| compound | space group | system | theory | remark | result |
|---|---|---|---|---|---|
| the first intermediate in the aqueous cleavage of the Sn-O bond of Sn(OH)3-OZn(OH)(H2O)2 (a cluster model of an oxide of In, Ga, Zn or Sn, such as IGZO or ITO) by HF2⁻ | - | 3 further explicit waters, etchant at 1 mol/L, a path on which the metal first binds the new group; at this point: with the bond whole and a new group other than water on the metal | ωB97M-V/SMD//B3LYP-D4 | - | Wiberg index of the scissile Sn–O bond to the leaving group 0.44 |
| AlCl3F adsorbed on the Al-terminated Al3Ta(110) surface pre-covered by 8.6 F nm⁻² | - | surface cell area 1.4 nm² | RPBE//rev-vdW-DF2 | the same calculation in rev-vdW-DF2 missed its lab check on clean surfaces; the surface itself rearranges; an adsorbed state may be short-lived; it binds differently on the clean surface | E_ads − E_ads(clean surface), positive if weaker 0.39 eV |
| m-HfO2(001) with TiN(111) top and bottom electrodes | - | Hf atom (bonded to 5 O at 2.05 to 2.22 Å; 2.1 Å from the defect's centre; 2.8 Å into the monoclinic HfO2(001) from the electrode's outer plane) at an O vacancy (4.5 Å into the monoclinic HfO2(001) from the electrode's outer plane) in a stack | PBEsol ΔSCF on r2SCAN geometries | atoms' shifts narrowly missed their lab check; one small model of the interface; a final state screened by an electron from the metal, up to 1 eV under the poorly screened one; the oxide's binding energies are probably too high | ΔBE (Hf 4f, Fermi-referenced solid minus vacuum-referenced HfF4 gas) -8.99 eV |
| zincblende zinc sulfide | F-43m | Ti on the Zn site (TiZn), total magnetization (μB): 0 for q = +2, 1 for q = +1 | DD-r2SCAN | such barriers missed their lab check, and real ones can be far lower | Eb,p (classical, CC diagram, q = +1 before capture) 0.05 eV; non-radiative hole-capture barrier by Marcus theory, starting from charge state +1 0.04 eV |
| a shorted capacitor of wurtzite AlN (0001) between Al(111) electrodes | - | 12 cation planes thick, fcc Al strained to fit the film, abrupt single-domain model | r2SCAN+rVV10 | this method missed its lab check; an electrode reconstructed; includes any change in the interface's bonding | ΔΦB for electrons (P away from electrode − P toward electrode) -0.11 eV; effective screening length -0.004 angstrom |
| C interstitial near the interface of SiO2 on the (0001) and (000-1) faces of 4H-SiC, model 3 | - | interface 1 of 4H-SiC(0001) (Si face) with SiO2, 1.5 Å into the 4H-SiC, 2 C + 1 Si neighbours bonded for q = +2, 1 C + 3 Si for q = -2 | HSE06 hybrid DFT | one site in one model; this method missed its lab check | isotropic C-13 hyperfine coupling of the atom with the most spin at charge state 0 33.6 MHz |
| clean TiN(100) | - | ordered monolayer of the sulfonic acid C8H18O3S (R-SO3H → RSO3* + ½ H2, R = octyl), coverage 4.48 molecules nm⁻², 2 per surface cell | rev-vdW-DF2 | this kind of calculation missed its lab check; such changes were mostly too negative | work function shift ΔΦ on coating 0.73 eV |
| hydroxylated bixbyite Y2O3(111), with 3.1 bridging OH per nm², after replacing 2.1 OH per nm² by Br | - | 1.94 nm² surface cell | HSE06//r2SCAN+rVV10 | - | change in the vacuum level from the unmodified surface, with potentials aligned deep in the slab 1.45 eV |
| V_O defect in amorphous Sn-Zn oxide, Sn/Zn = 1/1 | - | - | HISS | a learned potential made the glass; not checked against measurements; some of its traps are shallow in r2SCAN, and may ionise in a larger cell | σ[ε(+2/0)], site-to-site 0.40 eV; standard deviation among sites of the charge-state transition level (+2/0), after any energetically downhill hop in either charge state 0.34 eV; site-to-site standard deviation of the ε(+2/0) charge-transition level, both charge states at the same site 0.28 eV |
| bare Rh(111) | - | gain peak (mostly the antisymmetric C-H stretch of CH3 bonded to Si; the lower in wavenumber of 2 such) in the infrared difference spectrum (after less before, reacting groups only, field normal to the surface, 20 cm-1 line width) of the step SiMe3(NMe2) → SiMe3* + NMe2*, 1.0 nm² cell | r2SCAN+rVV10 | not checked against measurements; the product may have lower forms | IR band strength gained per cell, quoted for a single line with the same peak height 8.3 km/mol |
| amorphous In-Ga-Zn-O (In:Ga:Zn = 2:1:3) | - | O atom (bonded to 1 In and 3 Zn; 2.31 Å from the defect) at an O vacancy holding two H (charge +2; as one H on metal and a hydroxyl; the missing O was bonded to 3 In and 1 Zn; nearest metals In at 2.0 Å, Zn at 2.3 Å, In at 2.4 Å, In at 2.8 Å and Zn at 2.8 Å) | r2SCAN meta-GGA | such values missed their lab check; a learned potential made the glass | C_Q (e²qQ/h) of ¹⁷O 1.99 MHz; quadrupolar asymmetry 0.48 |
| N dangling bond (backed by two Si) with S in place of the N near the interface of nitrided SiO2 on Si0.75Ge0.25(110) strained to Si | - | Si0.75Ge0.25 side of interface 2, d = 0.2 Å | HSE06 hybrid DFT | one site in one model; shallow levels aren't counted | defect charge q stable over the whole Si0.75Ge0.25 bandgap 0.00 e |
| freestanding 6-cation-layer (100) slab cleaved from bulk C2/m β-Ga2O3 | - | indexed on a 12.2 × 3.0 × 5.8 Å cell, 2×1 cell, bare, doped with 1 Sn for Ga and 1 N for O per 35 Å² cell, dopants in the outermost cation layer | r2SCAN on r2SCAN+rVV10 geometries | the same calculation in r2SCAN+rVV10 missed its lab check | segregation energy from the film's middle (negative if favorable) 0.085 eV per Sn |
| gas-phase dissociative electron attachment e⁻ + ZnCl2(NCMe) → ZnCl(NCMe) + Cl⁻ | - | NCMe: acetonitrile | CCSD(T)//ωB97X-D3(BJ) | not checked against measurements | thermochemical threshold at 0 K 1.16 eV |
| amorphous gallium zinc oxide with an atomic Ga:Zn ratio of 1:2 | - | O atom (bonded to 2 Ga and 1 Zn; 3.43 Å from the defect) at an O vacancy holding two H (charge +2; as one H on metal and a hydroxyl; the missing O was bonded to 4 Zn; nearest metals Zn at 1.8 Å, Zn at 1.9 Å, Zn at 2.1 Å, Zn at 2.4 Å and Zn at 3.4 Å) | HSE06 on r2SCAN geometries | such values missed their lab check; a learned potential made the glass | C_Q (e²qQ/h) of ¹⁷O 4.82 MHz |
| hydroxylated m-HfO2(-111) (2.3 terminal OH and 2.3 μ-OH per nm²) | - | band of the Hf-O stretch of OH bonded to Hf (one mode per cell) at the reacting site before the step O-H* + O-MoO2Cl* → (O)2MoO2* + HCl (earlier: MoO2Cl2 binds at O-H and loses Cl as HCl), cell area 1.3 nm² | DFT (PBEsol) | not checked against measurements; other bonds also changed, which the equation doesn't show | infrared intensity I⊥ (per cell, field perpendicular to the surface plane) 32 km/mol |
| (0001)-oriented wurtzite Al0.67Sc0.33N between shorted (111)-oriented platinum electrodes | - | 8 cation planes thick, ordered alloy with zigzag chains of the rarer cation, fcc Pt strained to fit the film, abrupt single-domain model, with Ta in place of the metal of the electrode's first plane at its top interface, polarized away from the top interface, at the interface that the polarization points away from | r2SCAN+rVV10 | not checked against measurements; an electrode reconstructed | interplanar distance from the film's interfacial cation layer to the nearest electrode plane 2.54 angstrom; electrode rumpling (first atomic layer) 0.10 angstrom; areal Bader charge density of the nearer half of the electrode 5.37 e/nm²; average Bader charge of the film's outermost N atoms -2.10 e; greatest out-of-plane protrusion of the film's N atoms past its interfacial cation layer 0.85 angstrom |
| dissociation of adsorbed Si3H8 into adsorbed SiH3SiH2SiH2 and H on Br-covered, Si-terminated tetragonal MoSi2(112) (6.5 Br nm⁻²) | - | surface cell area 1.24 nm² | rev-vdW-DF2 | this method missed its lab check on clean surfaces' barriers; the surface itself rearranges; the layer has a lower arrangement that the search missed; the layer rearranges into a higher form than its reference, and a lower one may exist | ETS − EIS, with the adsorbed reactant as initial state 1.11 eV |
| Ba-doped polar orthorhombic Hf0.75Zr0.25O2 (Pca2₁) with Ba on 3.12% of cation sites and charge-compensating vacancies on 1.56% of O sites | - | zero stress, one Hf23Zr8BaO63 SQS supercell, coherent switching path through the t-phase | r2SCAN+rVV10 | not checked against measurements | switching barrier Eb 76.8 meV per formula unit; E_reversed − E_initial (dopants fixed in place) 52.5 meV per formula unit; Ps = ΔP/2 along the c axis 48.6 μC/cm2 |
| titanium diboride | P6/mmm | Rh solute, element-rich limits at μi = μi(pure element) or where a vacancy formation energy reaches zero, other compounds neglected | r2SCAN meta-GGA | not checked against measurements; may not be converged with the cell's size; this route is in doubt | activation energy for interstitial diffusion at equilibrium under Ti-rich conditions, referenced to the most stable site 6.28 eV; activation energy for interstitial diffusion at equilibrium under B-rich conditions, referenced to the most stable site 9.09 eV |
| H/Si(110) at a coverage of one H on every top-layer Si atom | - | etch step (*Si)(*SiH)2Si• + BCl3(g) → (*Si)(*SiH)2SiCl + BCl2(g) (the dangling bond taking Cl from BCl3), 1.25 nm² surface cell | r2SCAN+rVV10 | - | ZPE correction to Ea (adsorbed state → TS) -0.03 eV; zero-point energy correction to the TS energy with respect to the isolated reactants -0.03 eV; ZPE(adsorbed reactant state) − ZPE(separated reactants) 0.01 eV; zero-point vibrational energy (ZPVE) correction to the reaction energy, with reactants and products at infinite separation -0.04 eV |
| rutile GeO2 (P42/mnm) doped with H on 2.08% of the O sites (1.5×10²¹ cm⁻³) | - | neutral dopants arranged periodically, cell fixed to the undoped r2SCAN cell | r2SCAN meta-GGA | the same calculation in HSE06 missed its lab check | spin-orbit correction to the optical effective mass m*_opt in a rigid-band model of the pristine host at equal electron density 0.0 % |
| 4H-SiC | P63mc | P on C's site next to interstitial C, on the quasi-cubic site of C, net spin 0 μB at charge +3 and 1 μB at charge +2, in a metastable form at charge +3 | r2SCAN meta-GGA | it has rearranged away from the named sites; the pair isn't bound at some charges; one charge would lose its carrier to a band; such values missed their lab check | energy released on relaxing charge state +3 from the equilibrium geometry of charge state +2 to its own 0.58 eV; energy released on relaxing charge state +2 from the equilibrium geometry of charge state +3 to its own 0.70 eV |
| cubic diamond (carbon) | - | Ga at a substitutional site (GaC), charge 0, spin 1/2, about C3v symmetry, nucleus: C with 3 C at 1.49 to 1.50 Å and 1 Ga at 1.86 Å, with the most spin | r2SCAN on HSE06 geometries | in a test radical the isotropic part was over 25% off the all-electron value | ¹³C Fermi contact term a 52.2 MHz; dipolar ¹³C hyperfine coupling constant T (A∥ = a_iso + 2T) 36.1 MHz |